Computed values

* BiTeY (P4/nmm, tetragonal): PBE magnetic moment 0.00 Bohr magnetons per atom
* HNa (F-43m, cubic): r2SCAN E_form -0.22 eV per atom [measured: HNa (rock-salt, Fm-3m): formation enthalpy = -13.7 kcal/mol (298 K)]
* BaGeKP2 (Fmmm, orthorhombic), gap: HSE06, wavelength: 589, thickness: 50: r2SCAN with independent particles and HSE06's gap, where absorption reaches 1 per μm (remark: by direct transitions alone, 0.15 eV above the indirect gap) optical absorption edge taken at α = 1 μm⁻¹ 1.20 eV
* N2S3Y4 (C2/m, monoclinic): HSE06 theoretical bandgap 2.30 eV
* F6Li2Si (P312, trigonal): r2SCAN mean atomic volume 9.7 Å³/atom
* InTe (P63/mmc), gap: HSE06, wavelength: 589, thickness: 500: r2SCAN with spin-orbit coupling, by independent particles and with the shift to HSE06's gap (remark: rough) linear absorption coefficient at a wavelength of 589 nm including spin-orbit effects 3.02 per μm
* Ba4Hf3O12Ti (Im-3m, cubic): r2SCAN (remark: without LO-TO splitting) top zone-centre optical mode 803 1/cm
* Sc3CdC (Pm-3m): PBEsol calculated density 4.69 g/cm3, D(E_F) 1.19 per eV per atom
* CsCuF4 (I4/mcm): r2SCAN, of the electrons alone, at long wavelengths birefringence 0.113, index of refraction (n) 1.554
* Tl2IBr (P4/mmm): r2SCAN+rVV10 calculated density 7.60 g/cm3, E_hull (compound itself excluded from the hull) 10 meV atom⁻¹, cohesive energy of the solid 2.74 eV per atom
* LaMg2Sb2 (P-3m1, trigonal): r2SCAN E_form -0.86 eV per atom
* BCLi2 (P-6m2, hexagonal): r2SCAN+rVV10 bandwidth of hyperbolic dispersion 1.24 eV, metric chroma (C*) 45, perceptual lightness L* 73, a* value -6, colour coordinate b* 44, lowest principal plasma energy 0.86 eV
* Cl6Li2Th (P-31m, trigonal): time-dependent LDA main EELS peak energy (TDDFT) 22.8 eV
* Be2C7Mo6 (R3m, rhombohedral): r2SCAN calculated density 7.85 g/cm3, E_hull (compound itself excluded from the hull) 17 meV atom⁻¹, cohesive energy of the solid 6.47 eV per atom, D(E_F) 0.20 per eV per atom
* CeGeO4 (I4_1/a, tetragonal): r2SCAN+rVV10 E_form -2.80 eV per atom
* Al2YZn10 (Immm, orthorhombic): r2SCAN+rVV10, from the Fermi surface average plasma frequency ω_p 5.25 eV